Calculated properties

According to phonons alone in PBEsol, with the spins held in order, at 300 K, Mn2CoGe3 in Cmmm has a mean free path of conduction electrons at 300 K limited by lattice vibrations alone of 4.8 nm and a phonon-limited electrical resistivity at 300 K of 39.81 uOhm cm. According to DFT-r2SCAN, Rb2HfO3 in Pnma has a theoretical electronic band gap of 4.23 eV. At the r2SCAN, for the best-conducting or the mean polarisation level, La3Zn3Ga2 in Cmcm (remark: above a zero of ε1 at 0.31 eV that is too damped to count) shows a lowest plasmon energy for the electric field along the most conductive direction or averaged over directions of 12.52 eV. At the r2SCANh level, Tl2Cu2ZrTe4 in C2/m shows a ΔEf of -0.58 eV atom⁻¹. According to r2SCAN+rVV10, CaHgSn2P4 in I-4 has a G of 15 GPa and an elastic modulus of 42 GPa. At the r2SCAN, harmonic level, lithium boron nitride (Li3BN2) in P42/mnm shows a softest optical mode frequency at the Γ point (r2SCAN, negative for an unstable mode) of 99 cm^-1, an ω_max(Γ) (r2SCAN, no LO-TO splitting) of 1724 cm^-1, a lowest r2SCAN vibrational frequency among modes that double the unit cell (negative for an imaginary mode) of -93 cm^-1, a softest unstable phonon frequency calculated with the r2SCAN functional (negative, or 0 if there is none) of -93 cm^-1 and a max. phonon freq. (r2SCAN) of 1797 cm^-1. According to r2SCAN, intrinsic part, bands filled at 300 K, Zn2TlSb2 in I4cm (remark: two meshes differ by 43) has a r2SCAN spin Hall conductivity with spin polarization parallel to the spin current of 64 ħ/e S/cm. According to DFT-r2SCAN, Rb3Tl3Bi2 in Cmcm has a density of 5.94 g/cm3, a formation energy with respect to competing phases of 7 meV atom⁻¹ and a crystal binding energy relative to isolated atoms of 1.97 eV atom⁻¹. At the Boltzmann equation in the hybrid HSE06 level, ScTeS in Cmcm (temperature: 300) (remark: without scattering by electrons; metallic, and in good metals electrons carry most of the heat; the lattice part leaves out scattering by electrons, so may be too high) shows an average κL at 300 K (HSE06, BTE) of 5.75 W/(m K), a smallest principal value of the HSE06 BTE lattice thermal conductivity tensor at 300 K of 2.32 W/(m K) and a ratio of largest to smallest principal lattice thermal conductivity at 300 K from the phonon Boltzmann equation at the HSE06 level of 3.41. At the MPB, on r2SCAN with the gap of HSE06 level, NaTaN2 in Fd-3m shows a min. wavelength for anomalous dispersion (negative β2) in a waveguide of 1522 nm. At the DFT-r2SCAN level, Cr5Ga in Cmmm shows an average C_abs/V of a small sphere in water (λ = 400–700 nm) of 9.0 μm² per μm³. At the DFT-HSE06 level, CaPtO3 in Cmcm shows a theoretical Eg (direct) of 3.27 eV, a density of 8.29 g/cm3 and a formation energy with respect to competing phases of 12 meV atom⁻¹.